First-principles data

compound & space group & case & method & remark & result \\
\hline
ZrCe₃O₈ & P4/mmm & - & PBE+U & doubtful & harmonic mean of the directional hole effective masses 1.496 m_0 \\
cubic rubidium cadmium fluoride & Pm3̄m & +2.25% shear, axes [001] and [110] & DFT-PBEsol & doubtful & harmonic mean of the directional hole effective masses 0.998 m_0 \\
InSc₅N₆ & P2/m & - & DFT-PBE & - & harmonic mean of the directional hole effective masses 0.443 m_0; modulus of rigidity (Hill average) 134.9 GPa; E_VRH 328.0 GPa \\
ordered Ga₀.₇₅Al₀.₂₅N & P3m1 & under biaxial strain of +1% in the (0001) plane, other dimensions fixed & DFT (LDA) & - & harmonic mean of the directional hole effective masses 0.506 m_0; strain energy E_s 3.253 meV/atom; average in-plane stress (σ_xx + σ_yy)/2 (tensile > 0) 4.906 GPa \\
ordered Na₀.₂₅Li₁.₇₅O & P4̄3m & - & rSCAN & doubtful & harmonic mean of the directional hole effective masses 1.583 m_0 \\
In₂AgLiTe₄ & I4̄ & - & PBE+D3 & - & harmonic mean of the directional hole effective masses 0.211 m_0; modulus of rigidity (Hill average) 12.79 GPa; E_VRH 34.24 GPa; elastic stiffness coefficient c11 44.86 GPa; elastic stiffness coefficient c12 29.43 GPa \\
In₈Te₂Se₅S & - & freestanding sheet, uniaxially strained in-plane by -1.5%, normal to a shortest lattice vector & DFT-PBEsol & - & harmonic mean of the directional hole effective masses 0.273 m_0; strain energy E_s 1.226 meV/atom; uniaxial stress (tension positive) -0.723 N/m \\
Rb2PtI6 & Fm-3m & - & rSCAN & doubtful & harmonic mean of the directional hole effective masses 0.891 m_0 \\